Formula	Space group	System	Theory	Energy relative to the unstrained structure [meV/atom]	Uniaxial stress (tension positive) [GPa]
ordered In₀.₇₅Al₀.₂₅As	Cm	-2% uniaxial strain along [100]	GGA-PBE	3.118	-1.714